* GaZnTaHf in I-4m2: r2SCAN meta-GGA (remark: without LO-TO splitting) top zone-centre optical mode 218 1/cm
* LaAg3Zn in Cm: DFT (PBEsol) (remark: without LO-TO splitting) top zone-centre optical mode 218 1/cm
* WCrN in P4/nmm: DFT (PBEsol) (remark: without LO-TO splitting) top zone-centre optical mode 574 1/cm
* rock salt ZrC, uniaxial strain ε = +1% along [111]: CHGNet 0.3.0 (machine-learned potential) (remark: without LO-TO splitting) top zone-centre optical mode 253 1/cm; vs experiment: unstrained ZrC (Fm-3m): zone-centre TO phonon = 13 THz (zone-centre optical mode, TO and LO not distinguished)
* CoMo2Nb3 in P4/mmm: DFT (PBEsol) (remark: without LO-TO splitting) top zone-centre optical mode 249 1/cm
* VNb4CN4 in P-6m2: DFT (PBEsol) (remark: without LO-TO splitting) top zone-centre optical mode 698 1/cm
* SiSSe in Ima2: optB86b-vdW (remark: doubtful: it relaxed to a cell whose proportions differ from the given one's by over 8%; without LO-TO splitting) top zone-centre optical mode 563 1/cm
* CuGdO2 in P63/mmc: MACE-MPA-0 (machine-learned potential) (remark: without LO-TO splitting) top zone-centre optical mode 691 1/cm
* Ni5Mo in P-62m: DFT (PBEsol) (remark: without LO-TO splitting) top zone-centre optical mode 299 1/cm
* Zn2ZrSc in Fm-3m: DFT (PBEsol) (remark: without LO-TO splitting) top zone-centre optical mode 233 1/cm
* MgIn2SnAs4 in I-42m, at 1 GPa: HSE06 hybrid DFT (remark: without LO-TO splitting) top zone-centre optical mode 297 1/cm
* Ga4C3 in R-3m: DFT (PBEsol) (remark: without LO-TO splitting) top zone-centre optical mode 673 1/cm
* Mn2Ni3Y in P6/mmm: MACE-MPA-0 (machine-learned potential) (remark: without LO-TO splitting) top zone-centre optical mode 301 1/cm
* Sc2MnIr2Sn in P-3m1: HSE06 hybrid DFT (remark: without LO-TO splitting) top zone-centre optical mode 281 1/cm
* BiAg3S2Te2 in C2: r2SCAN meta-GGA (remark: without LO-TO splitting) top zone-centre optical mode 240 1/cm
* MgCu2Zn2O5 in R3m, on the lattice of MgCd2Zn2O5: DFT (PBEsol) (remark: without LO-TO splitting) top zone-centre optical mode 469 1/cm